At the DFT (LDA) level, Cu3Au-type MnNi$_3$ ([001] axis strained uniaxially by -2%) shows a net magnetization of 1.1 μB per atom. When unstrained MnNi3 (Cu3Au type, Pm-3m) is measured, the saturation moment per atom is 1.1 μB (0 K, ordered).
According to TM, Cu3BiS4 (space group I-42m) (remark: doubtful: it includes the strain energy of another functional's geometry) has an E$_f$ of -0.2 eV per atom.
At the DFT-PBEsol level, tetragonal Ni1 Pd1 Sn1 (space group P4$_2$/mmc) shows a B$_0$ of 139 GPa.
According to DD-r²SCANH, thortveitite (scandium disilicate) (space group C2/m) ((001) biaxial strain, ε = -2.4%) has a calculated minimum direct band gap of 8.318 eV.